First-principles data

formula; space group; system; method; remark; result
(021) twin boundary in monoclinic HfO2; -; -; r2SCAN meta-GGA; -; "shortest Hf-Hf distance 3.22 Å; shortest Hf-O distance 1.94 Å; shortest O-O distance 2.40 Å"
Al1 As1; -; Rh_{Al}; r²SCAN with HSE06 band edges + a polaron self-interaction correction; -; "zero phonon line (electron capture at charge +1) 1.34 eV; relaxation energy (electron capture at charge +1) 0.25 eV; mean phonon energy (electron capture at charge +1) 28 meV; lower bound on the Huang Rhys factor (electron capture at charge +1) 8.9; classical barrier to nonradiative capture (electron capture at charge +1) 1.19 eV; emission width at 300 K (electron capture at charge +1) 0.28 eV"
the reaction CNH2* → NH2* + C* on hexagonal MoSi2(10-11); -; -; non-spin-polarized r²SCAN+rVV10//rev-vdW-DF2 in VASP; "the same calculation in rev-vdW-DF2 missed its lab check; these minima needn't be the lowest"; "forward barrier from the local minimum just before the transition state 1.328 eV; reverse barrier from the local minimum just after the transition state 1.197 eV"
Ge vacancy near the interface of SiO2 on relaxed Si0.75Ge0.25(001); -; Si0.75Ge0.25 side of interface 1, d = 7.9 Å, NN = 1 Ge + 3 Si; r2SCAN meta-GGA; "one site in one model; not converged with the cell's size; the same calculation in HSE06 missed its lab check"; transition level above valence band of Si0.75Ge0.25 (-1/-2) 0.60 eV
non-crystalline SiO2 with 4.1 surface OH groups per square nanometer; -; reaction OH* + BuSH → SBu* + H2O (BuSH = butanethiol), 1.45 nm² periodic slab, gas held at 10 Pa; transition-state theory on HSE06-D3(BJ)//r²SCAN+rVV10; "r2SCAN+rVV10 missed its lab check on sticking probabilities; one patch of a glass that a learned potential made; the slab has a lower form"; "log10 of the net rate per site in s⁻¹, ignoring competing reactions (150 °C) -8.8; log10 of the net rate per site in s⁻¹, ignoring competing reactions (250 °C) -7.3; log10 of the net rate per site in s⁻¹, ignoring competing reactions (350 °C) -6.4; log10 of the net rate per site in s⁻¹, ignoring competing reactions (450 °C) -5.6"
single Pd adatom on a free-standing pristine 1T-HfSe2 monolayer; -; -; r²SCAN+rVV10; "not checked against measurements; may not be converged"; barrier to pass through the sheet from where it lands 2.02 eV
a-InGaZnO (In:Ga:Zn = 1:3:2); -; "H atom (of a hydroxyl; nearest O at 0.979 and 1.94 Å; its O has Ga at 1.83 Å (which has 4 O), Zn at 2.19 Å (3 O)) at interstitial H (charge -1; as a hydroxyl; nearest metals Ga at 2.3 Å, Zn at 2.5 Å, Ga at 2.8 Å, Zn at 2.8 Å and Ga at 2.9 Å)"; r2SCAN meta-GGA; "such values missed their lab check, which had only other elements; a learned potential made the glass; metals trap two of the electrons, and in HSE06 such forms are almost never as stable as charge +1"; "quadrupole coupling C_Q of ²H 0.250 MHz; field-gradient asymmetry η 0.04"
α-Al2O3; -; nearest-neighbor F_{O}–N_{O} pair, lowest-energy configuration for each charge state; HSE06 hybrid DFT; "the pair may not be bound; its two charges lie on unlike sites or axes; not checked against measurements"; "transition level above valence band (+2/+1) 0.96 eV; pressure coefficient of the transition level's height above the valence band (+2/+1) -14 meV/GPa; pressure coefficient of the transition level's depth below the conduction band (+2/+1) 65 meV/GPa"
first transition state in the aqueous cleavage of the Si-O bond of Si(OH)3-OAl(OH)2(H2O) (a cluster model of a silicate of Al) by HF; -; "3 further explicit waters, etchant at 1 mol/L, associative path; at this point: Si-F forms and 2 H transfers"; ωB97M-V/SMD//B3LYP-D4; -; "Si-O Wiberg bond order (bond to the leaving group) 0.75; intrinsic atomic orbital charge on the central Si 1.89 e; intrinsic atomic orbital charge on the leaving O -1.07 e; Si-F Wiberg bond order (forming bond) 0.36"
low-density a-InGaZnO4 (ρ = 4.75 g/cm³); -; O atom (neighbours Ga at 1.88 Å (which has 4 O), Ga at 2.03 Å (5 O), In at 2.22 Å (5 O), In at 2.27 Å (5 O)), defect-free, melt-quenched sample 3, broadened by 1 eV, energy scale aligned to the experimental peak of ZnO; r²SCAN with a full core hole; "such values missed their lab check; a learned potential made the glass"; peak energy of the O K-edge absorption (5th of 5 peaks) 544.1 eV
isolated neutral Al–Sb atom pair; -; lowest-energy state found, zero impact parameter, as a function of c.m. collision energy; scalar-relativistic ωB97M-V; not checked against measurements; "distance of closest approach (at 1 eV) 1.941 Å; distance of closest approach (at 3 eV) 1.811 Å; distance of closest approach (at 10 eV) 1.586 Å; distance of closest approach (at 30 eV) 1.318 Å; distance of closest approach (at 100 eV) 1.021 Å; distance of closest approach (at 300 eV) 0.786 Å"
bixbyite In2O3; Ia-3; Sn on In's site, charge +1, on the In site with 6 O at 2.18 Å, atom: In with 6 O at 2.12 to 2.27 Å, 3.4 Å from the defect; r²SCAN ΔSCF; such values missed their lab check, which had only other elements; "core-level In 3d binding-energy shift (relative to the same site in the perfect crystal) 0.44 eV; core-level In 3d binding-energy shift (relative to the mean over In's sites in the perfect crystal) 0.45 eV; initial-state part of the In 3d shift (relative to the same site in the perfect crystal) 0.43 eV; final-state (screening) part of the In 3d shift (relative to the same site in the perfect crystal) 0.01 eV"